We ran DFT (r2SCAN) on an O atom (bonded to 2 In and 1 Ga at 1.81 to 2.17 Å) in low-density amorphous InGaZnO4 (5.53 g/cm³) (sample 6, generated by quenching, no defect introduced) (remark: such values missed their lab check; a learned potential made the glass) and found that its electric quadrupole coupling constant C_Q of the O-17 nucleus is 4.88 MHz and its asymmetry parameter η of the electric field gradient tensor is 0.31.